Computed values

SOGGA run on Sn6Au3NiPd2(1 1 0) surface [#12], slab thickness = 8.1 Å (remark: doubtful: it includes the strain energy of another functional's geometry) finished: surface energy = 1.1 J/m²
DFT-LDA run on Rb3RhCl6 [P-3m1] finished: calculated band gap = 1.7 eV
HISS run on neptunium(III) bromide (NpBr3) [#176], (0001) surface plane, slab thickness = 6.5 Å finished: calculated band gap = 3.7 eV
r²SCAN run on Zn2Ni4Y2La [#12], Ti_Y center, 1-in-8 replacement finished: density of states within about 0.4 eV of the Fermi level = 0.691 states/eV per atom
HSEsol run on Hf2TiSnS8 [P2/m] finished: calculated band gap = 1.0 eV
GGA-PBEsol run on SnLi2S3 [#15], V_Sn^{0} center (site 2 of 2), 24-atom supercell (remark: doubtful: the moment doesn't fit the electron count, so bands are partly filled on this k-mesh) finished: net spin moment of the cell = 0.522 μB, largest spin moment on one atom = 0.069 μB
r²SCAN run on Y6CSe5 [#12] finished: formation energy = -1.9 eV per atom
PBEsol+SOC run on NiNa2KO2 [#139] finished: largest spin moment on one atom = 0.729 μB, largest orbital moment on one atom, in size = 0.219 μB
r²SCAN run on Zn3MgSrO5 [#8] finished: mean distance from Mg to its 5 nearest neighbours = 2.143 Å, mean distance from Zn to its 5 nearest neighbours = 2.120 Å
GGA-PBEsol run on vanadium disilicide (VSi2) [#153], Bi_V center, 1-in-9 replacement finished: density of states within about 0.4 eV of the Fermi level = 0.432 states/eV per atom
HSE06+D3 run on ordered InSe0.75S0.25 [#6], two-dimensional (2D) nanosheet, number of layers: 1 finished: calculated band gap = 2.4 eV
r2SCAN+D3(BJ)-ATM run on Sn2Ti2Sc2O [#139], N_i^{0} center, 35-atom supercell finished: density of states within about 0.4 eV of the Fermi level = 0.731 states/eV per atom
GGA-PBEsol run on GeSi4C2 [#8], As_Si center (site 5 of 8), 1-in-24 replacement finished: substitution energy = 0.2 eV
mBEEF run on AlZnMg6 [#12] finished: density of states within about 0.4 eV of the Fermi level = 0.373 states/eV per atom
vdW-DF-cx run on InBi [Pmmn], (010) surface, 14.1 Å film (remark: doubtful) finished: density of states within about 0.2 eV of the Fermi level = 0.555 states/eV per atom
GGA-PBEsol run on HfZrTiPtAu2Al3 [Pm] finished: density of states within about 0.4 eV of the Fermi level = 0.497 states/eV per atom, energy of mixing from HfZr2PtAu2Al3 and HfTi2PtAu2Al3 in the Amm2 structure = 1.297 meV/atom
r²SCAN run on AgV4S8(0 0 1) surface [#119], slab thickness = 9.6 Å finished: mean distance to the nearest neighbour = 2.295 Å, distance between the film's outermost nuclei = 8.384 Å, shortest distance between two atoms = 2.179 Å
GGA-PBEsol run on InGa3Al3P7 [R3m], neutral Ga vacancy (site 2 of 3), 42-atom cell (remark: doubtful: it relaxed to a cell whose proportions differ from the given one's by over 8%) finished: net spin moment of the cell = 0.165 μB, largest spin moment on one atom = 0.024 μB
optB88-vdW run on MoTa3S6Se2 [#44], Nb_Ta center (next to 4 S and 2 Se), 1-in-6 replacement (remark: doubtful: it includes the strain energy of another functional's geometry) finished: substitution energy = -0.1 eV
r²SCAN run on Cu2RhFe(1 0 0) surface [#119], slab thickness = 5.5 Å finished: work function = 4.6 eV
optB88-vdW run on PtTiSe4 [#12] finished: formation energy = -0.7 eV per atom
B1WC run on Sn2CdZnO6 [#146] finished: energy of mixing from CdSnO3 and ZnSnO3 in the R3c structure = 14.32 meV/atom
r²SCAN run on MnAgIn2Se4 [I-42m], P substituting for Se, 1 in 16 finished: substitution energy = 0.2 eV
r²SCAN run on Nb5WC3 [P3m1], Mo substituting for W, 1 in 4 finished: lattice constant a = 3.121 Å, lattice constant c = 14.74 Å, mean distance from the doped site to its 3 nearest neighbours = 2.141 Å, change in volume per atom = 0.035 %
r²SCAN run on ScAl2N3 [P-6m2], neutral Al vacancy (site 3 of 3), 48-atom cell (remark: doubtful: the moment doesn't fit the electron count, so bands are partly filled on this k-mesh) finished: net spin moment of the cell = 2.547 μB, largest spin moment on one atom = 0.486 μB
SCAN+rVV10 run on ordered Sc0.625In0.375N [#99], S_N center (site 8 of 8), 3.12% S substitution (remark: doubtful) finished: net spin moment of the cell = 0.112 μB, largest spin moment on one atom = 0.025 μB
HISS run on MoV2Ti, slab cut parallel to the (110) plane, thickness of about 9 Å, with substitution of the outermost Ti by Zr finished: work function = 4.3 eV
TM run on In12Os3Fe [#38] (remark: doubtful: it includes the strain energy of another functional's geometry) finished: energy of mixing from OsIn3 and FeIn3 in the P42/mnm structure = 2.906 meV/atom
r²SCAN run on SnPbSSe(0 1 0) surface [#8], slab thickness = 6.3 Å finished: electron affinity = 3.9 eV
HSE run on Cd3MgSeTe3(11-20) surface [#156], slab thickness = 11.3 Å finished: calculated smallest direct gap = 2.291 eV
PET-OMat-S (machine-learned potential) run on In7Pt2Ca [#69], Zn_In center (12-fold site), 1-in-21 replacement finished: substitution energy = 0.2 eV
GGA-PBEsol run on Ni2Pd [#164] finished: lowest optical phonon at the zone centre (negative if imaginary) = 62.17 cm⁻¹